Within DFT-LDA, polar orthorhombic (Pca21) Hf0.5Zr0.5O2 with Lu on 6.25% of the cation sites and compensating vacancies on 1.56% of the O sites (stress-free, one quasi-random Hf15Zr15Lu2O63 cell) is found to have an average clamped static dielectric constant of 22.5, a low-frequency dielectric constant along [100], the long axis, at constant strain of 19.8, a low-frequency dielectric constant along [010], clamped cell of 24.2 and a static dielectric constant along the polar c axis at fixed strain of 23.6.

An O atom (bonded to 2 In and 1 Zn; 2.74 Å from the defect) at an O vacancy (charge 0; the missing O was bonded to 1 In, 1 Ga and 1 Zn; nearest metals Zn at 1.7 Å, In at 2.0 Å, Ga at 2.6 Å, Zn at 3.2 Å and Ga at 3.6 Å) in amorphous In-Ga-Zn-O (In:Ga:Zn = 1:3:2) was studied in r2SCAN meta-GGA (remark: not checked against measurements; a learned potential made the glass; with the core hole its sign may differ), where its O 1s binding energy shift in the initial-state approximation, relative to the O mean in the pristine film equals -0.69 eV and its O 1s binding energy shift in the initial-state approximation, relative to the same atom without the defect equals -0.15 eV.

A Ga vacancy defect (v<sub>Ga</sub>) in monoclinic gallium oxide (in its lowest form at each charge) was studied in DD-r²SCAN (remark: not checked against measurements), where its lowest principal value of the elastic dipole tensor for q = -3, E<sub>F</sub> = E<sub>VBM</sub> (positive = expansive) equals -4.8 eV, its intermediate principal component of the defect elastic dipole in charge state -3, Fermi energy at the valence-band maximum, positive for a defect that expands the host equals 5.7 eV and its largest elastic dipole eigenvalue at charge -3, Fermi energy at the valence-band maximum (positive if the lattice expands) equals 10.4 eV.

a wurtzite-phase AlN (0001) layer between two grounded Ti-terminated TiN (111) contacts (8 cation planes thick, rock-salt TiN strained to fit the film, abrupt single-domain model) was studied in PBEsol in Quantum ESPRESSO on r²SCAN+rVV10 geometries (remark: not checked against measurements; sensitive to spin), where its out-of-plane electric field in the film (negative when opposite to the polarization) equals 1.6 MV/cm.

Within r2SCAN meta-GGA, Cl on O's site in amorphous InGaZnO4 of low density (5.53 g/cm³) (mean over sites) (remark: a learned potential made the glass; not checked against measurements; the sites that gave a value needn't be typical) is found to have a ΔE<sub>rxn</sub> of O vacancy filling (½Cl<sub>2</sub> reference, charge 0 → +1, E<sub>F</sub> = E<sub>C</sub>, negative when favored) of -2.15 eV and a ΔE<sub>rxn</sub> of O vacancy filling (½Cl<sub>2</sub> reference, charge +2 → +1, E<sub>F</sub> = E<sub>C</sub>, negative when favored) of -1.90 eV.

Within transition-state theory on ωB97M-V//r²SCAN+rVV10, the reaction O-H* + SiH(NMe2)3 → O-SiH(NMe2)2* + HNMe2 (SiH(NMe2)3 = tris(dimethylamino)silane) at a full inhibitor layer of (dimethylamino)trimethylsilane (bound by SiMe3(NMe2) + H* → SiC3H9* + C2H7N; 2.8 per nm²) on amorphous SiO<sub>2</sub> surface bearing 4.1 OH groups per nm² (1.45 nm² cell, gas at 10 Pa) (remark: not checked against measurements; a higher saddle may lie on the way; an unconfirmed saddle; one patch of a glass that a learned potential made; the slab has a lower form; with estimated vibrations) is found to have an activation energy for reaction out of the adsorbed state from the Arrhenius equation at 250 °C of 2.04 eV, a log10 of the first-order rate constant for reaction of the adsorbed species, in s⁻¹, at 250 °C of -8.7 and a lg of the reactive collision probability at the surface at 250 °C of -21.2.

An isolated 0.84 nm thick (001) slab of orthorhombic nickel monosilicide (Pnma, #62) (12 atomic layers, both faces Si-terminated and cut 0.59 Å above the next Ni layer, with 5.9 O atoms/nm² adsorbed in an ordered layer on the top face, 300 K, current along [010]) was studied in r2SCAN meta-GGA (remark: not checked against measurements), where its ballistic Landauer conductance per unit width at μ − E<sub>F</sub> = -0.2 eV equals 4.60 G₀/nm, its ballistic Landauer conductance per unit width at μ − E<sub>F</sub> = -0.1 eV equals 4.85 G₀/nm, its ballistic Landauer conductance per unit width at μ − E<sub>F</sub> = +0.1 eV equals 5.64 G₀/nm and its ballistic Landauer conductance per unit width at μ − E<sub>F</sub> = +0.2 eV equals 5.91 G₀/nm.

Within DD-RSH-CAM, a Ti dopant on a Hf site (Ti<sub>Hf</sub>) in ferroelectric orthorhombic hafnium oxide (remark: this method missed its lab check) is found to have a lower limit of the stable charge states of -2 e.

Within transition-state theory on r²SCAN+rVV10, the reaction [C5HF6O2]* + Ru(EtCp)2 → EtCp* + [C5HF6O2]Ru(EtCp)* (Ru(EtCp)2 = bis(ethylcyclopentadienyl)ruthenium) at a full inhibitor layer of hexafluoroacetylacetone (enol) (bound by Hhfac → C5HO2F6* + ½ H2; 2.5 per nm²) on clean Ru(0001) (1.57 nm² cell, gas at 10 Pa) (remark: not checked against measurements; from a constrained structure, not a true saddle; the final products' energy is unknown; with estimated vibrations) is found to have a log10 of net reaction events per site per second at 150 °C, disregarding competing reactions of -67.0, a log10 of net reaction events per site per second at 250 °C, disregarding competing reactions of -54.5 and a log10 of net reaction events per site per second at 350 °C, disregarding competing reactions of -46.0.

the gas-phase dissociation NiCl2(NH3) → NiCl2 + NH3 was studied in B2GP-PLYP-D3(BJ)//ωB97X-D3(BJ) (remark: not checked against measurements), where its energy required to break the bond at T = 0 K equals 1.24 eV.

the NiSi<sub>2</sub>(111) slab with one Hf atom substituted at the Ni site 0.7 Å below its Si-terminated surface was studied in RPBE on rescaled rev-vdW-DF2 geometries (remark: the same calculation in rev-vdW-DF2 missed its lab check on pure metals), where its energy to replace one nickel atom with hafnium, using solid hafnium and ferromagnetic solid nickel as reservoirs equals 1.29 eV.

Within r²SCAN with HSE06 band edges, a Pt dopant on a C site (Pt<sub>C</sub>) in 3C-silicon carbide (F-43m, #216) (remark: a charge may not be stable) is found to have a zero-phonon energy for hole capture at a centre of charge +1 of 1.89 eV, a relaxation energy for hole capture in charge state +1 of 0.44 eV, an average vibrational quantum for hole capture by a center of charge +1 of 58 meV, a classical NMP hole-capture barrier (initial charge state +1) of 1.20 eV and an emission bandwidth at 300 K for hole capture by a center of charge +1 of 0.42 eV.

Within HSE06-D3(BJ)//r²SCAN+rVV10, the reaction Al* + 3 F* + 3 Ga(NMe2)3(g) → Al vacancy + Al(NMe2)3(g) + 3 GaF(NMe2)2(g) at a top Al atom (originally bonded to 3 O and 3 F) on fluorinated α-Al2O3(0001), with 15.3 F per nm² (1.37 nm² cell) (remark: r2SCAN+rVV10 missed its lab check on which materials etch; the last uptake includes an O atom's return to its site) is found to have an overall reaction energy per removed atom of 5.53 eV.

Within RPBE//rev-vdW-DF2, the reaction AlH3(N(CH3)3)* → AlH2(N(CH3)3)* + H* on Al-terminated γ-TiAl(110) is found to have an activation energy from the adsorbed reactant of 0.30 eV and an E<sub>TS</sub> − E(gas-phase reactant) of -0.74 eV.

a pseudomorphic V overlayer on Ta(100) was studied in r²SCAN+rVV10 (remark: this method missed its lab check on wetting), where its formation energy per atom of monolayer 1 relative to the unstrained bulk metal (negative = wetting) equals -0.05 eV, its energy per atom to add ML 2, referenced to strain-free bulk metal equals -0.03 eV, its energy per atom to add ML 3, referenced to strain-free bulk metal equals 0.13 eV, its surface energy change Δγ at 1 ML, with the film metal referenced to its bulk equals -0.07 J m-2, its −E<sub>ads</sub> per atom for the first monolayer, relative to free atoms (positive = bound) equals 4.96 eV and its energy per atom to bury the first monolayer beneath the top substrate layer equals 0.09 eV.

gaseous Ni(CO)(PF3) (name: carbonyl(trifluorophosphine)nickel) was studied in ωB97M-V//ωB97X-D3(BJ), where its ΔE<sub>relax</sub> (cation, neutral geometry → cation geometry) equals -0.71 eV and its energy change on structural relaxation of the anion after vertical electron attachment equals -0.22 eV.

Within transition-state theory on r²SCAN+rVV10, tricarbonyl(2,3-dimethylbutadiene)ruthenium adsorbed on a full inhibitor layer of pyridine (bound by pyridine → C5H4N* + ½ H2; 4.7 per nm²) on clean Cu(111) (1.48 nm² cell, gas at 10 Pa) (remark: not checked against measurements; with estimated vibrations) is found to have a log10(θ) at adsorption-desorption equilibrium for the intact molecule, 250 °C, reactions ignored of -10.4.

Within ωB97X-D3(BJ), the transition state of the gas-phase reaction Al(CH3CH(CH3)O)(CH3)2 + cyclo[OSiH2OSiH2OSiH2] → Al(OSiH2OSiH2OSiH2OCH(CH3)2)(CH3)2 (singlet path, step 2 of 2; second reactant: a molecular model of a siloxane ring of three Si; surface modeled: silica) is found to have a Si–O separation for the bond created by the reaction of 1.82 Å and a Mayer bond order of the new Si–O bond made by the reaction of 0.67.

the gas-phase electron–BiOCl collision process yielding the BiCl⁺ fragment ion, a neutral O atom and 2 free electrons was studied in B2GP-PLYP-D3(BJ)//ωB97X-D3(BJ) (remark: not checked against measurements), where its thermodynamic threshold (T = 0 K) equals 11.69 eV.

Within ωB97M(2)//PBE0-D3(BJ), the gas-phase reaction MoOCl4 + NH3 → MoOCl3(NH2) + HCl (remark: not checked against measurements) is found to have an enthalpy of reaction at 298 K of 18.9 kJ mol⁻¹.

Within r2SCAN meta-GGA, an isolated 0.85 nm thick (001) slab of orthorhombic titanium disilicide (Fddd, #70) (with a the shortest axis and c the longest, 4 atomic layers) is found to have a separation of atomic planes 1 and 2 from the top after relaxation of 2.113 Å, a separation of atomic planes 2 and 3 from the top after relaxation of 2.161 Å and a separation of atomic planes 3 and 4 from the top after relaxation of 2.113 Å.

wurtzite AlN co-doped with Zn (16.7% of cation sites) and Si (16.7% of cation sites) (stress-free, one quasi-random Al32Zn8Si8N48 cell, single domain) was studied in HSE06 hybrid DFT (remark: the same calculation in r2SCAN+rVV10 missed its lab check), where its 33 component of the piezoelectric strain tensor d equals 4.2 pm/V, its 31 component of the piezoelectric strain tensor d equals -1.9 pm/V, its 15 component of the piezoelectric strain tensor d equals -2.8 pm/V and its effective piezoelectric coefficient d33,f of a clamped film along c equals 3.14 pm/V.

Y on Zr's site next to interstitial H in HfZrO4 (Pc) (polar orthorhombic phase, Hf and Zr in alternate (001) planes, charge 0) was studied in r2SCAN meta-GGA, where its net Bader charge of one hafnium atom located 2.9 Å from the centre of the defect equals 2.65 e, its net Bader charge of one hafnium atom located 3.1 Å from the centre of the defect equals 2.65 e, its net Bader charge of one oxygen atom located 3.1 Å from the centre of the defect equals -1.34 e, its net Bader charge of one hafnium atom located 3.2 Å from the centre of the defect equals 2.65 e, its net Bader charge of one oxygen atom located 3.2 Å from the centre of the defect equals -1.36 e and its net Bader charge of one oxygen atom located 3.3 Å from the centre of the defect equals -1.34 e.

Within transition-state theory on optB88-vdW//r²SCAN+rVV10, the reaction Ge-H* + Ge2H6 → Ge-GeH2(GeH3)* + H2 on Si0.5Ge0.5(100)-(2×1), with one H on each dimer atom (1.22 nm² cell, gas at 10 Pa) (remark: r2SCAN+rVV10 missed its lab check on sticking probabilities; a lower path may exist; one random arrangement of the alloy) is found to have an activation energy for reaction out of the adsorbed state from the Arrhenius equation at 250 °C of 1.73 eV, a log10 of the first-order rate constant for reaction of the adsorbed species, in s⁻¹, at 250 °C of -4.3, a log10 of the reverse rate constant in s⁻¹ at 250 °C of -10.2 and a lg of the reactive collision probability at the surface at 250 °C of -16.7.